When ordered Al0.25In0.75Sb (No. 215) is calculated with DFT-PBE, the energy of mixing from AlSb and InSb in the F-43m structure is 8.242 meV/atom.